{"compound": "missing O atom with F added, near the boundary of amorphous Al2O3 on amorphous SiO2", "system": "2.1 Å into the amorphous Al2O3 from interface 1", "method": "r²SCAN", "remark": "one site in one model; includes a wider rearrangement of the stack; not checked against measurements", "E_bind (> 0 if bound) relative to interstitial F 5.1 Å into amorphous Al2O3, EF at CBM (a-Al2O3) [eV]": -0.12}